Simulation summary

We ran AM05 on a neutral germanium monovacancy (V_Ge) in La3CrAl3Ge2 (space group P31m) (supercell of 27 atoms) and found that its density of states within about 0.4 eV of the Fermi level is 0.553 states/eV per atom, its spin polarisation near the Fermi level is -4.98 %, its net spin moment of the cell is 8.195 μB and its largest spin moment on one atom is 2.721 μB.
When Pb substituting for Zr in ZrTi2TaN4 (space group P2/m) (1 in 4) is calculated with HSE, the density of states within about 0.4 eV of the Fermi level is 0.320 states/eV per atom.
When aluminum replacing silicon (Al_Si) (site 4 of 7) in Si7C3 (space group Cm) (site fraction 1/21) is calculated with r²SCAN, the density of states within about 0.4 eV of the Fermi level is 0.061 states/eV per atom.
When Ag substituting for Cu (next to 4 Cu, 4 Mg and 4 Pd) in Mg2Pd3Cu3 (space group Pmmm) (1 in 12) is calculated with GGA-PBEsol, the density of states within about 0.4 eV of the Fermi level is 0.253 states/eV per atom.
We ran r²SCAN on Mo3VSe4Te4 (space group P1) and found that its density of states within about 0.4 eV of the Fermi level is 0.379 states/eV per atom, its spin polarisation near the Fermi level is -10.23 % and its largest spin moment on one atom is 0.923 μB.
We ran HSE on aluminum replacing tantalum (Al_Ta) in cubic tantalum(IV) carbide (doped with 3.7% aluminum) (remark: doubtful: the cell isn't fully relaxed) and found that its density of states within about 0.4 eV of the Fermi level is 0.242 states/eV per atom.
When neutral nickel on the ruthenium site (Ni_Ru) in RuNi6Cu (space group P4/mmm) (supercell of 32 atoms) is calculated with vdW-DF2, the density of states within about 0.4 eV of the Fermi level is 1.510 states/eV per atom, the spin polarisation near the Fermi level is -16.81 %, the net spin moment of the cell is 8.056 μB and the largest spin moment on one atom is 0.575 μB.
We ran HSE on mercury replacing gallium (Hg_Ga) in Mg3Ru3Ga2B (space group P31m) (site fraction 1/6) and found that its density of states within about 0.4 eV of the Fermi level is 0.427 states/eV per atom.